Simulation summary

- Mg3HfPd4 [P4/mmm]: PBEsol enthalpy of formation -0.7 eV/atom
- Sr2CaSnSe4 [P2/m]: WC enthalpy of formation -1.6 eV/atom
- Sn4Se3Te [Cmmm]: SevenNet-l3i5 (machine-learned potential) enthalpy of formation -0.4 eV/atom
- C5Si3 [Cm]: WC enthalpy of formation 0.1 eV/atom
- MoSiSb [P4/nmm]: LDA (remark: doubtful: it includes the strain energy of another functional's geometry) enthalpy of formation -0.2 eV/atom
- TiRh4 [I4/mmm]: r2SCAN enthalpy of formation -0.3 eV/atom
- LuInNb2O8 [Cm]: WC (remark: doubtful: it includes the strain energy of another functional's geometry) enthalpy of formation -2.8 eV/atom
- Mg2CdHg4Se7 [R3m]: PET-OMat-S+D3(BJ) (machine-learned potential) enthalpy of formation -0.5 eV/atom
- MgHg3S2Se2 [R-3m]: PBEsol enthalpy of formation -0.4 eV/atom
- TaW2MoSi8 [Pmmm]: LDA (remark: doubtful: it includes the strain energy of another functional's geometry) enthalpy of formation -0.5 eV/atom
- Pd2Si [P-62m]: revTPSS (remark: doubtful: it includes the strain energy of another functional's geometry) enthalpy of formation -0.8 eV/atom; vs experimental value: formation enthalpy = -240.2 kJ/mol
- grumiplucite (HgBi2S4): r2SCAN enthalpy of formation -0.4 eV/atom
- TiClBr3 [Cc]: HSE06+D3(BJ) enthalpy of formation -1.6 eV/atom
- CdAg5 [P4/mmm]: rSCAN (remark: doubtful: it includes the strain energy of another functional's geometry) enthalpy of formation 0.0 eV/atom
- SrMg6Al2 [P4/mmm]: OFR2 enthalpy of formation -0.1 eV/atom
- CsNaS [P4/nmm]: r2SCAN enthalpy of formation -1.3 eV/atom
- Sr3CeHg4 [Im-3m]: PET-OMat-S (machine-learned potential) enthalpy of formation -0.5 eV/atom
- InCu2Ga3O6 [C2/m]: PBEsol enthalpy of formation -1.3 eV/atom
- Zr2TiCo6Sn3 [Immm]: LDA (remark: doubtful: it includes the strain energy of another functional's geometry) enthalpy of formation -0.4 eV/atom
- Ge4Sn [C2/m]: PBEsol enthalpy of formation 0.0 eV/atom
- CaS2O6 [R3]: r2SCAN (remark: doubtful: it includes the strain energy of another functional's geometry) enthalpy of formation -1.8 eV/atom
- Ca6Cu2AuBi3 [Immm]: PET-MAD-S 1.6 (machine-learned potential) enthalpy of formation -0.6 eV/atom
- LaPtSbO6 [P312]: LDA enthalpy of formation -2.1 eV/atom
- NbAg4 [I4/m]: vdW-DF2 enthalpy of formation 0.3 eV/atom